Simulation summary

At the RPBE level, the trigonal CaMg2Sb2 (0001) surface in P-3m1 (15.2 Å thin film) shows an electron affinity of 2.66 eV.

According to optB86b-vdW, a film with its surfaces parallel to the (001) planes of PbS (t ≈ 12 Å, outermost Pb atoms replaced with Sn) has an electron affinity of 3.67 eV.

At the HSE06@PBE level, the monoclinic ordered Ge0.5Si0.5O2 (001) surface in P21/c (7.1 Å thin film) shows an electron affinity of 3.67 eV.

At the PBEsol+D3(BJ) level, the (0001) surface of corundum-type In2O3 in R-3c (14.6 Å film) shows an electron affinity of 5.17 eV. As measured, In2O3 (Ia-3) has an electron affinity of 4.3 eV.